| compound | space group | system | method | remark | result |
|---|---|---|---|---|---|
| HfZrSiGe | Pm | - | PET-MAD-S 1.6 (machine-learned potential) | - | lowest optical-branch frequency at the BZ center (negative for an imaginary mode) 98.93 1/cm |
| MoWO6 | P4mm | (001) biaxial strain, ε = +1% | HSE06@PBE | - | calculated band gap Eg 1.80 eV |
| BiAg6SbSe6 | R3 | +3% shear deformation between [11-20] and [1-100] | PBE | - | average nearest-neighbor distance 2.618 Å; shortest Ag–neighbor distance in the first coordination shell 2.598 Å; maximum distance from Ag to its first-shell neighbors 3.328 Å |
| MnLa2N2Cl2 | I4/mmm | - | PBEsol | doubtful | net magnetic moment μ 0.44 Bohr magnetons per atom |
| Al2Ga2PAs3 | Cm | uniaxially strained by +2% along [100] | r2SCAN | - | cell volume per atom 22.5 Å³ per atom |
| AlBiPAs | Pmm2 | - | r2SCAN | doubtful | density of states N(E) averaged over approximately EF ± 0.2 eV 0.136 states/eV per atom |
| SiO2 | P6222 | -1% biaxial strain in the (11-20) plane | PBE | doubtful | orientationally averaged effective hole mass (harmonic average) 3.010 m_0 |
| α-SnO | P4/nmm | - | revPBE+D3(BJ) | without LO-TO splitting | highest phonon wavenumber at q = 0 (without LO–TO splitting) 524 1/cm |
| NiLiO2 | C2/m | - | SCAN | - | largest single-site spin moment (m_max) 0.905 μB |
| MoO3 | - | sheet, +2% biaxial strain in its plane | HSE06@PBE | - | calculated direct band gap 4.709 eV |
| TiCrHfN3 | Imm2 | - | SevenNet-0 (machine-learned potential) | - | compression modulus 261 GPa |
| AgTmGe | P-62m | (0001) biaxial strain, ε = -1.5% | LDA | - | net magnetic moment μ 0.49 Bohr magnetons per atom |